[optB88-vdW] HfSc3Co2 (Fmm2) (remark: doubtful: it includes the strain energy of another functional's geometry): Sc2Co–Hf2Co mixing energy (I4/mcm endmembers as reference) = 16.65 meV/atom